According to DFT-r2SCAN, Mg substituting for Ce in ceria (cerium dioxide) in Fm-3m, #225 (remark: this charge state isn't settled) has a r_min(Mg–O), charge state q = +4 of 2.03 Å, a Mg off-site displacement, q = +4 of 0.57 Å, a r_min(Mg–O), charge state q = +3 of 2.05 Å, a Mg off-site displacement, q = +3 of 0.48 Å, a r_min(Mg–O), charge state q = +1 of 2.03 Å and a Mg off-site displacement, q = +1 of 0.56 Å.